Calculated properties

crystal; symmetry; system; theory; remark; result
the reaction Mo(NH2)Cl2* → Mo(NH2)Cl* + Cl* on Mo/N-terminated β-Mo2N(001); -; -; harmonic transition-state theory on RPBE//rev-vdW-DF2; the program warned about an electronic state; common logarithm of the rate constant of the back reaction in s⁻¹ per site, at 300 °C and unit coverages 10.4
clean Au(111); -; ordered monolayer of the thiol C11H24S (R-SH → RS* + ½ H2, R = undecyl), packing density 3.92 molecules/nm², 2 per supercell; rev-vdW-DF2; "without the metal adatoms that real thiolates bind; without the herringbone reconstruction"; "total number of gauche linkages in the tails 0 per cell; mean number of adsorbate–substrate bonds 2 per molecule; mean bond length between adsorbate S and surface Au 2.47 Å"
an isolated pair of neutral Sc and I atoms; -; lowest electronic state found; scalar-relativistic r2SCAN; -; "energy difference ΔE between the second-lowest and lowest electronic configurations found at a separation of 2.2 Å 0.14 eV; energy difference ΔE between the second-lowest and lowest electronic configurations found at a separation of 2.4 Å 0.36 eV"
cyclo[CH2CH2CH2CHCH] adsorbed on N-terminated ε-TaN(10-11); -; -; optB88-vdW//rev-vdW-DF2; the same calculation in rev-vdW-DF2 missed its lab check; "surface binding energy of the adsorbate, Eb (negative if bound) -2.02 eV; ΔE_form (ref. CH4(g) and H2(g)) 2.79 eV"
the reaction H2O* + F* → HF* + OH* on Mo(321); -; -; rev-vdW-DF2; not checked against measurements; energy of reaction with all species adsorbed separately 0.41 eV
amorphous HfO2 with 6.7 OH per nm²; -; inhibitor layer of benzotriazole (bound by benzotriazole + OH* → C6H4N3* + H2O), 1.19 nm² cell, 0.8 molecules per nm²; r2SCAN+rVV10; one patch of a glass that a learned potential made; "fraction of surface area covered by the molecules' vdW spheres 0.21; diameter of the largest opening between the molecules 7.9 Å; mean vertical distance from the surface to the molecules' topmost atoms 4.4 Å"
Si(001)-(2×1) with all other surface sites capped by H; -; "reaction Si2H6(g) → SiH3* + SiH3* (dissociative adsorption; SiH3 goes to the Si atom and SiH3 to the C atom) at the two atoms of one dimer (bare Si and bare C), surface cell area 2.36 nm²"; r2SCAN+rVV10; -; "d(Si–Si) at the TS (bond formed) 2.89 Å; TS distance between the Si and C atoms that become bonded 2.14 Å; transition-state interatomic distance of the Si–Si bond broken in the reaction 2.41 Å; lower-bound estimate of the transition structure's imaginary frequency 237 cm⁻¹"
aqueous cleavage of the Si-N bond of SiCl(OH)2-NHSiH3 (a cluster model of nitride with leftover Cl) by F⁻; -; explicit solvation by 3 further H2O, 1 mol dm⁻³ etchant, by an associative mechanism; PBE0-D3(BJ)/SMD//B3LYP-D4; "this method missed its lab check; the change with temperature is unreliable; a lower path may exist; ωB97M-V's Si-N barriers are far below those from measured etch rates"; common logarithm of the transition-state theory (TST) rate per bond per second in 1 molar etchant at 80 °C 0.7
the gas-phase abstraction SiHCl3 + O → SiCl3 + OH; -; -; PW6B95-D3(BJ)//ωB97X-D3(BJ); the same calculation in ωB97M-V missed its lab check on activation energies; ΔH‡ (298 K, triplet path, vs. separated reactants) -5.7 kJ mol⁻¹
reaction Ru(CH3)Cp(CO)2(g) + 6 NH3(g) → Ru(s) + 6 HCN(g) + 2 CO(g) + 10 H2(g); -; -; optB88-vdW//rev-vdW-DF2; this method missed its lab check, putting depositions too far uphill; "electronic energy change of the reaction, ΔE 13.54 eV; reaction free energy ΔG(T = 200 °C, pi = 1 bar for each gas) 4.13 eV; reaction free energy ΔG(T = 300 °C, pi = 1 bar for each gas) 2.66 eV; reaction free energy ΔG(T = 400 °C, pi = 1 bar for each gas) 1.17 eV"
kingstonite (Rh3S4); C2/m, no. 12; after r2SCAN structural relaxation, unit cell with c < a < b; r2SCAN with spin–orbit coupling + Boltzmann transport with a constant mean free path; not checked against measurements; "relative resistivity change in a transverse magnetic field (orbital effect, averaged over three axes, B times mean free path of 100 T nm) 0.82 %; relative resistivity change in a transverse magnetic field (orbital effect, averaged over three axes, B times mean free path of 1000 T nm) 29 %; orbital contribution to the longitudinal magnetoresistance at Bλ = 100 T nm, averaged over x, y and z 0.46 %; orbital contribution to the longitudinal magnetoresistance at Bλ = 1000 T nm, averaged over x, y and z 20 %"
the gas-phase ion-pair formation e⁻ + BCl(OiPr) → BCl⁻ + OiPr⁺ (rearranged) + e⁻; -; -; r2SCAN-D4//ωB97X-D3(BJ); not checked against measurements; 0 K thermochemical threshold energy 9.92 eV
polar orthorhombic (Pca21) ZrO2 with Y on 6.25% of the cation sites and Nb on 6.25% of the cation sites; -; unstressed, one Zr28Y2Nb2O64 special quasi-random structure, single-domain, long axis labelled 1, positive 3 along the polarization relative to the fluorite parent phase; r2SCAN+rVV10; not checked against measurements; "stiffness coefficient C11 358 GPa; stiffness coefficient C22 378 GPa; stiffness coefficient C33 364 GPa; stiffness coefficient C23 123 GPa; stiffness coefficient C13 105 GPa; stiffness coefficient C12 139 GPa"
an O vacancy near the interface of amorphous Al2O3 on amorphous InGaZnO4; -; 6.4 Å into the amorphous InGaZnO4 from interface 1, total charge 0, reaction: the O vacancy + H2 → 2 H on its cations; HSE06 + transition-state theory with a kT/h prefactor; "one path at one site in one model; an end point may not be fully relaxed; more than one step, with one saddle converged; not checked against measurements"; "log10(k_forward [s⁻¹]), ZPE included, at 125 °C -6.0; log10(k_forward [s⁻¹]), ZPE included, at 400 °C 1.9; log10 of the reverse-reaction rate per second with zero-point vibrational energy correction, 125 °C 0.4; log10 of the reverse-reaction rate per second with zero-point vibrational energy correction, 400 °C 5.7"
amorphous Si3N4 film surface with NH2 and NH site densities of 4.3 and 4.3 nm⁻², respectively; -; BCl3 adsorbed, in-plane cell area 1.16 nm², pressure of the gas 10 Pa; transition-state theory on HSE06-D3(BJ)//r2SCAN+rVV10; "not checked against measurements; includes a surface proton's move; one patch of a glass that a learned potential made; the slab has a lower form"; log₁₀ of the equilibrium fractional surface coverage of the undissociated molecule at 250 °C, reactions excluded 0.0
wurtzite aluminum nitride; -; Hf_{Al} center, +1 charge state, excluding phonon scattering by free carriers, isotropic average; PBEsol (partly with r2SCAN force constants) + T-matrix and Boltzmann transport; "the same calculation in r2SCAN missed its lab check on dopants that give free carriers; the defect's scattering is probably a little low"; "lattice thermal conductivity at 300 K for a defect concentration of 1 × 10¹⁷ cm⁻³ 309 W m-1 K-1; lattice thermal conductivity κL (300 K, 1e18 defects/cm³) 289 W m-1 K-1; κL at 300 K with 1 × 10¹⁹ defects/cm³ 221 W m-1 K-1; lattice thermal conductivity κL (300 K, 1e20 defects/cm³) 105 W m-1 K-1; lattice thermal conductivity κL (300 K, 1e21 defects/cm³) 27.2 W m-1 K-1"